Computed values

Formula  Space group  Case  Theory  Relaxed interlayer distance between layers 1 and 2 from the top [angstrom]
Mo (molybdenum)  Im-3m  freestanding 0.45-nm-thick (110)-oriented thin film, 2 ML thick  DFT (r2SCAN)  2.013